First-principles data

ReAl₆ (Cmcm, no. 63), stoichiometric crystal by r2SCAN + transition-state theory with r2SCAN vibrations (remark: this method missed its lab check on diffusion in compounds; a lower path may exist) => Arrhenius activation energy of the a-axis net-transport diffusion coefficient (not the tracer one) of Al at 300 °C 1.98 eV, log10 of the mass-transport (non-tracer) diffusion coefficient of Al along the a axis in cm²/s at 100 °C -28.9, log10 of the mass-transport (non-tracer) diffusion coefficient of Al along the a axis in cm²/s at 300 °C -19.6, log10 of the mass-transport (non-tracer) diffusion coefficient of Al along the a axis in cm²/s at 400 °C -17.0, Arrhenius prefactor of the a-axis net-transport (non-tracer) diffusivity of Al 0.007 cm²/s, activation volume of the non-tracer, net-transport diffusivity of Al in the [100] direction -0.04 atomic volumes